Compound & Symmetry & Method & Result \\
\hline
CaMg30ZnO32 & P4/mmm, no. 123 & DFT (r2SCAN) & principal component of the electric field gradient at the calcium site 0.46 ×10²¹ V/m²; (V_xx − V_yy)/V_zz at the Ca site 0.00; Ca quadrupolar coupling magnitude 0.457 MHz; highest zero-field quadrupole resonance frequency of the Ca nuclei 0.098 MHz; principal component of the electric field gradient at the zinc site -5.83 ×10²¹ V/m²; (V_xx − V_yy)/V_zz at the Zn site 0.00 \\
Ca8Ir2Ag & Cm, no. 8 & DFT (r2SCAN) & DOS at the Fermi level (SOC included) 0.50 per eV per atom \\